Calculated properties

According to mTASK, Al2BiGaO6 (R3, #146) (1 + 1 superlattice) has a computed band gap of 3.8 eV.
According to optB86b-vdW, BaNiPdGa (P2/m) (1 + 1 superlattice) has a computed band gap of 0.0 eV.
At the HSE06 level, Cu2LaLiP2 (P-3m1, #164) shows a computed band gap of 0.0 eV.
According to HSE06, CdAgLaP2 (P3m1, #156) has a computed band gap of 1.2 eV.
At the AM05 level, Hf8VMo (P2/m) (1 + 1 superlattice) shows a computed band gap of 0.0 eV.
At the HSE06 level, Sr2Fe2BiAsN (Cm) (1 + 1 superlattice) (remark: not the ground state; doubtful) shows a computed band gap of 0.0 eV.
At the HSE06 level, TiMoSe2Te2 (P3m1) shows a computed band gap of 0.0 eV.
According to HSE06, NaLiSc2S4 (P3m1) (3 + 3 superlattice) has a computed band gap of 2.5 eV.
According to r2SCAN, MgMoTiC (P63mc, #186) has a computed band gap of 0.0 eV.
In experiments on Ti (Im-3m), the band gap is 0 eV (β (bcc), metallic, no gap). At the N12-SX level, bcc titanium shows a computed band gap of 0.0 eV.
Measurements on Co (Fm-3m) find a band gap of 0 eV (A1, metallic, no gap). At the PBEsol+DMFT level, β-cobalt shows a computed band gap of 0.0 eV.
At the HSE06 level, BaSrCoGe (Pm) (1 + 1 superlattice) shows a computed band gap of 0.0 eV.
According to PBEsol, CdMgTe2 (P4/mmm, #123) has a computed band gap of 0.0 eV.
At the HSE06 level, PtPdSi (P4/nmm, #129) (1 + 1 superlattice) shows a computed band gap of 0.0 eV.
At the SCAN level, La2CoPdGe4Si2 (P4mm) (1 + 1 superlattice) shows a computed band gap of 0.0 eV.
At the HSE06 level, In2Cu2Mg4SrBa (P4mm, #99) (1 + 1 superlattice) shows a computed band gap of 0.0 eV.